Computed values

HSE06 hybrid DFT predicts that Sb at the Ge position (site 2 of 2) in Ge3O8Sn in C2 (1 in 6) (remark: doubtful: it includes the strain energy of another functional's geometry) has a substitutional energy of 2.66 eV.
DFT-LDA gives Bi at the Ti position (site 2 of 2) in N7Ti3Zr4 in P-1 (1 in 6) (remark: doubtful: it includes the strain energy of another functional's geometry) a substitutional energy of 8.55 eV.
DFT (PBEsol) predicts that Cd at the Al position (site 3 of 3) in Al5Ir4Nb in P4/mmm (1 in 20) has a substitutional energy of 2.59 eV.
DFT (PBEsol) predicts that Cu at the Au position in AuBe12 in I4/mmm (1 in 4) has a substitutional energy of 0.43 eV.
HSE06 hybrid DFT gives Zr at the In position in CuAl2-type AgIn2 (1 in 16) (remark: doubtful: it includes the strain energy of another functional's geometry) a substitutional energy of 0.19 eV.
DFT (PBEsol) predicts that In at the vanadium position in B2 RuV in Pm-3m (1 in 16) has a substitutional energy of 0.32 eV.
PET-MAD-S 1.6 (machine-learned potential) predicts that a P substitutional in cubic diamond (C) (1 in 32) has a substitutional energy of 3.06 eV.
r²SCAN+rVV10 predicts that Ca substituting for Li (site 1 of 2) in hexagonal LiO in P63/mmc (1 in 36) has a substitutional energy of 0.46 eV.